DFT results

1. intermetallic La₆Co₂Ru in C2/m, monoclinic: r²SCAN reflectance at 450 nm 58 %, reflectance at 550 nm 57 %, reflectance at 633 nm 56 %, reflectance at 650 nm 56 %